Ta2GeC (20-23) (space group P6_3/mmc, No. 194) | DFT (r2SCAN) | surface formation energy: 2.27 J/m²
ZrPt8Be4 (space group I4/mmm), (310) surface | DFT (r2SCAN) | surface formation energy: 1.79 J/m²